Simulation summary

Ta$_5$Cr$_3$Al$_2$C$_6$ in P3m1, No. 156, (0001) plane strained biaxially by +1.5%
functional: DFT (PBE)
unit-cell parameter a: 3.129 Å
lattice constant c: 23.01 Å
calculated density: 10.10 g cm⁻³
mean NN distance: 2.234 Å
minimum first-shell coordination distance d$_{min}$ of Cr: 2.098 Å
maximum distance from Cr to its first-shell neighbors: 2.160 Å

C40 TaGe$_2$, (0001) plane strained biaxially by +2.25%
functional: PW91
DOS near E$_F$ (about ±0.2 eV): 0.371 states/eV per atom
strain energy: 15.70 meV/atom
average in-plane stress (tensile positive): 6.335 GPa

HfZrGe$_2$O$_8$ in I$\bar{4}$, No. 82, (001) plane strained biaxially by -0.75%
functional: DFT (PBEsol)
electron effective mass m*: 0.85 m_0

Tl6TeO6 in R-3, +2.25% uniaxial strain along [1-100], other dimensions held
functional: DFT (PBE)
strain energy: 0.462 meV/atom
tension-positive uniaxial stress: 0.500 GPa

MgFeF$_4$ in Cmmm, No. 65
functional: DFT (PBE)
formation energy from the elements: -2.8 eV per atom

rutile VO$_2$ in P4$_2$/mnm, No. 136, shear strain of +2.25% between the [001] and [110] directions
functional: LDA (VWN)
DOS near E$_F$ (about ±0.2 eV): 0.600 states/eV per atom
near-E$_F$ spin polarization: 68.69 %
largest on-site spin moment: 0.861 μ_B

Hf2SnSiO8 in I-4m2, +3% biaxial strain in the (001) plane, other dimensions held
functional: DFT (PBE)
lowest zone-centre optic mode frequency (negative when imaginary): 30.03 cm⁻¹
average ε$_∞$: 4.362
long-wavelength index of refraction (isotropic average): 2.089
linear birefringence (e-ray index minus o-ray index): 0.156

Zr$_4$CSb$_4$ in I4/mmm, No. 139, with the lattice vectors of Zr$_4$CAs$_4$
functional: DFT (PBE)
calculated electronic band gap: 0.0 eV

InGa$_2$AlS$_6$ in Cm, No. 8
functional: DFT (PBEsol)
V/N: 20 Å³ per atom

Cs$_2$Mn$_3$ZrF$_{12}$ in R$\bar{3}$m, No. 166
functional: r2SCAN meta-GGA
largest on-site spin moment: 4.620 μ_B

AgSb$_2$Au in Cmmm, No. 65, at 3 GPa
functional: DFT (PBEsol)
DOS near E$_F$ (about ±0.2 eV): 0.384 states/eV per atom
average Fermi velocity: 12.27 10⁵ m/s

V$_6$PtSi in Pm$\bar{3}$, No. 200, (001) plane strained biaxially by -0.75%
functional: PET-OMat-S (machine-learned potential)
remark: without LO-TO splitting
ω$_{max}$(Γ): 332 cm⁻¹